DFT results

[HSE06] ordered Mg₀.₅Zn₀.₅O (space group Pmc2₁, no. 26), Zr at the Mg position (ZrMg), ordered alloy (remark: this charge state isn't settled): distance between Zr and its nearest neighbor O in the +2 charge state = 1.98 Å, Δr(Zr) from the lattice site, q = +2 = 0.08 Å
[DD-RSH-CAM] Zn₂SnO₄ (space group P4₁22, no. 91), Zr at the Zn position (ZrZn), site 4a, first coordination shell 6 × O, average site–O distance 2.13 Å: distance between Zr and its nearest neighbor O in the +2 charge state = 2.01 Å, Δr(Zr) from the lattice site, q = +2 = 0.06 Å
[r²SCAN] rhombohedral BaTiO₃, Zr at the Ba position (ZrBa) (remark: this charge state isn't settled): distance between Zr and its nearest neighbor O in the +1 charge state = 2.06 Å, Δr(Zr) from the lattice site, q = +1 = 0.82 Å